First-principles data

- MgAg6Sb [P4/mmm]: r2SCAN meta-GGA minimum Ag–Ag interatomic distance 2.86 angstrom, nearest-neighbour Mg–Ag distance 2.93 angstrom, nearest-neighbour Ag–Sb distance 2.95 angstrom
- Tl4OF2 [I-42m]: r2SCAN+rVV10 nearest-neighbour Tl–O distance 2.39 angstrom, nearest-neighbour Tl–F distance 2.61 angstrom
- NpPt6B2 [P6/mmm]: r2SCAN meta-GGA nearest-neighbour Pt–B distance 2.14 angstrom, nearest-neighbour Np–Pt distance 3.11 angstrom
- DyIrGe2 [Immm]: r2SCAN meta-GGA nearest-neighbour Ir–Ge distance 2.45 angstrom, minimum Ge–Ge interatomic distance 2.46 angstrom, nearest-neighbour Dy–Ge distance 2.93 angstrom, nearest-neighbour Dy–Ir distance 3.16 angstrom
- Nb3I7Br [Cm]: r2SCAN+rVV10 nearest-neighbour Nb–Br distance 2.59 angstrom, nearest-neighbour Nb–I distance 2.75 angstrom
- UCuSb2 [P2_1/m]: r2SCAN meta-GGA nearest-neighbour Cu–Sb distance 2.65 angstrom, minimum Sb–Sb interatomic distance 3.05 angstrom, nearest-neighbour U–Cu distance 3.18 angstrom
- dicobalt boride (Co2B) [Fddd]: r2SCAN meta-GGA minimum B–B interatomic distance 2.07 angstrom, nearest-neighbour Co–B distance 2.12 angstrom
- K3GdNb2O8 [P-3m1]: r2SCAN meta-GGA nearest-neighbour Nb–O distance 1.79 angstrom, nearest-neighbour Gd–O distance 2.29 angstrom, nearest-neighbour K–O distance 2.48 angstrom
- Mg5Rh2 [R-3m]: r2SCAN meta-GGA nearest-neighbour Mg–Rh distance 2.64 angstrom, minimum Mg–Mg interatomic distance 2.84 angstrom
- K2NbBrCl6 [P1]: r2SCAN+rVV10 nearest-neighbour Nb–Cl distance 2.31 angstrom, nearest-neighbour K–Br distance 3.10 angstrom, nearest-neighbour K–Cl distance 3.15 angstrom
- C7H6N4S3 [P21]: r2SCAN+rVV10 nearest-neighbour C–H distance 1.09 angstrom, nearest-neighbour C–N distance 1.30 angstrom, minimum N–N interatomic distance 1.35 angstrom, minimum C–C interatomic distance 1.39 angstrom, nearest-neighbour N–S distance 1.64 angstrom, nearest-neighbour C–S distance 1.73 angstrom
- AgMg3Se4 [Pm-3m]: r2SCAN meta-GGA nearest-neighbour Ag–Se distance 2.74 angstrom, nearest-neighbour Mg–Se distance 2.74 angstrom
- yttrium indium oxide (YInO3) [R-3c]: r2SCAN meta-GGA nearest-neighbour In–O distance 2.14 angstrom, nearest-neighbour Y–O distance 2.17 angstrom
- Cd2(SeO3)F2 [Pnma]: r2SCAN meta-GGA nearest-neighbour Se–O distance 1.70 angstrom, nearest-neighbour Cd–F distance 2.23 angstrom
- LiRaCuF6 [P312]: r2SCAN meta-GGA nearest-neighbour Cu–F distance 1.89 angstrom, nearest-neighbour Li–F distance 2.03 angstrom, nearest-neighbour Ra–F distance 2.67 angstrom
- Pd4Pt5Ag2 [C2/m]: r2SCAN meta-GGA minimum Pd–Pd interatomic distance 2.68 angstrom, nearest-neighbour Pd–Pt distance 2.71 angstrom, minimum Pt–Pt interatomic distance 2.71 angstrom, minimum Ag–Ag interatomic distance 2.73 angstrom